{"formula": "interstitial N in the coincidence interface between Ta-terminated WC-type TaN(0001) and Si-terminated CoSi₂(111)", "case": "area per solute 0.86 nm², supercell with 7:12 surface cells, rotation angle 10.9°, in-plane strains in TaN of -2.2% and -2.2%", "xc": "r2SCAN meta-GGA", "remark": "not checked against measurements; an idealized interface, with no sites tried inside the TaN", "segregation energy from its most stable form, which pushes one Co off its site into an interstice, in bulk CoSi2 (negative if bound) (most stable site) [eV]": -2.24}